PET-MAD-S 1.6 (machine-learned potential) gives Sn4C2AsSe [P-6m2] a Hill-averaged shear modulus G_H of 41.22 GPa, a VRH Young's modulus of 106.6 GPa, a c11 of 129.8 GPa, a c12 of 56.10 GPa, a c13 of 58.31 GPa and a c33 of 172.5 GPa.